A (001)-oriented surface of Zr2NiCu (P21/m) (11.9 Å film) was studied in LDA, where its density of electronic states g(E) within roughly 0.2 eV on either side of the Fermi level equals 1.047 states/eV per atom.
Within PBEsol, Ru2PtNi (R3m) is found to have a density of electronic states g(E) within roughly 0.2 eV on either side of the Fermi level of 1.268 states/eV per atom and an average vF of 3.667 10⁵ m/s.
Within r²SCAN, a (10-10)-oriented surface of Zr3IrNi2Zn3 (P-62m) (12.2 Å film) is found to have a density of electronic states g(E) within roughly 0.2 eV on either side of the Fermi level of 0.707 states/eV per atom.
A (0001) film of TaNi3 (about 13 Å thick) was studied in PBEsol, where its density of electronic states g(E) within roughly 0.2 eV on either side of the Fermi level equals 0.429 states/eV per atom.
A (010)-oriented surface of PdNi3 (C2/m) (3.9 Å film) was studied in HSE06 (remark: doubtful: the cells may be in different spin or electronic states, so their differences needn't come from the stated change), where its density of electronic states g(E) within roughly 0.2 eV on either side of the Fermi level equals 0.260 states/eV per atom, its spin polarization ratio near the Fermi energy equals -3.32 % and its maximum site-projected spin moment equals 1.352 μ_B.
A (100)-oriented surface of V7Ge (I4/mmm) (6.3 Å film) was studied in vdW-DF2, where its density of electronic states g(E) within roughly 0.2 eV on either side of the Fermi level equals 1.622 states/eV per atom.
Within PBEsol, a (110) film of Ca2PdAu (about 10 Å thick) is found to have a density of electronic states g(E) within roughly 0.2 eV on either side of the Fermi level of 0.435 states/eV per atom.
Within r²SCAN+rVV10, a (110)-oriented surface of Ir3InAl2 (P4/mmm) (10.5 Å film) is found to have a density of electronic states g(E) within roughly 0.2 eV on either side of the Fermi level of 0.426 states/eV per atom.
Within EV93, Rh5Zn (P4/mmm) is found to have a density of electronic states g(E) within roughly 0.2 eV on either side of the Fermi level of 1.278 states/eV per atom.
A (110)-oriented surface of InAu2Sb (P4/mmm) (11.2 Å film) was studied in MS-B86bl, where its density of electronic states g(E) within roughly 0.2 eV on either side of the Fermi level equals 0.406 states/eV per atom.
Within r²SCAN+SOC, the (100) surface of WMo2Al8 (C2/m) (13.5 Å film) is found to have a density of electronic states g(E) within roughly 0.2 eV on either side of the Fermi level of 0.425 states/eV per atom.
A (010) film of Sc5HfZn6 (about 14 Å thick ({110} on the underlying cubic axes), with Zr for the outermost Sc) was studied in r²SCAN, where its density of electronic states g(E) within roughly 0.2 eV on either side of the Fermi level equals 0.832 states/eV per atom.